Simulation summary

When a Ga atom (neighbours O at 1.86, 1.86 and 1.89 Å; H at 1.57 Å; nearest metal In at 2.97 Å; 1.57 Å from the defect) at an O vacancy holding one H (charge +1; as H on metal; the missing O was bonded to 2 In and 1 Ga; nearest metals Ga at 1.7 Å, In at 2.1 Å, Zn at 3.3 Å, In at 3.4 Å and In at 3.6 Å) in InGaZnO4 in a low-density amorphous state at 4.75 g/cm³ is calculated with LAK on r²SCAN geometries (remark: such values missed their lab check; a learned potential made the glass; includes a lasting rearrangement of the glass), the quadrupole coupling C_Q of ⁷¹Ga is -17.5 MHz and the field-gradient asymmetry η is 0.34.